DFT results

With HSE06, we obtain for Hf2AsP in R3m (remark: doubtful: it includes the strain energy of another functional's geometry) an enthalpy of formation of -1.32 eV per atom. Calculations on Ca6Ir6AlGa2 in Immm, No. 71 with HSE06 (remark: doubtful: it includes the strain energy of another functional's geometry) yield an energy of mixing ΔE_mix (reference states: Ca2Ir2Ga and Ca2Ir2Al, both in space group Immm) of -0.102 meV per atom. Calculations on P substituting for O (next to 4 Cu) in Ag2Cu2O3 in Fddd (1 in 12) with PBEsol yield a ΔE_sub of 1.40 eV. With N12-SX, we obtain for La2Fe4AsPN2 in Amm2, No. 38 a theoretical bandgap energy of 0.00 eV.